Calculated properties

- tetragonal Pt3PdHf2 (P4mm): PBEsol incompressibility 205 GPa
- BaLaZn2Ge2 (P-3m1): HSE06 incompressibility 57 GPa
- orthorhombic In2Ag3Au (Amm2): PBEsol incompressibility 100 GPa
- BaMg2P2O8 (R-3): PBEsol incompressibility 73 GPa